Q: What does ωB97M-V//r2SCAN+rVV10 give for the reaction AcOH → OAc* + H* (by O-H scission; AcOH = acetic acid) on amorphous MoO3 surface bearing 4.1 OH groups per square nanometer, a model of the native oxide on Mo metal (1.46 nm² cell) (remark: not checked against measurements; one patch of a glass that a learned potential made)?
A: The reaction energy (from the separated reactants to the adsorbed products) is -0.54 eV.

Task: estimate the optB88-vdW//r2SCAN+rVV10 result for the reaction MoO2Cl2 → MoO2Cl* + Cl* at a full inhibitor layer of CF3COOH (bound by CF3COOH → C2OF3* + O* + ½ H2; 3.9 per nm²), less one molecule per cell, on clean (110) surface of molybdenum (1.54 nm² cell) (remark: not checked against measurements).
Answer: reaction energy (from the separated reactants to the adsorbed products) -1.48 eV

Q: What does r2SCAN+rVV10//rev-vdW-DF2 give for adsorbed NbF5 + adsorbed H → adsorbed NbF4 + adsorbed HF on Si-terminated NbSi2(10-12) (remark: this method puts whole depositions too far uphill)?
A: The reaction energy (each species adsorbed separately) is 1.03 eV.

Q: What does RPBE//rev-vdW-DF2 give for the elementary step CH3C(CH2)N* → CH3C(CH)N* + H* at the Co/Si-terminated (100) surface of CoSi (remark: not checked against measurements)?
A: The reaction energy (each species adsorbed separately) is 0.31 eV.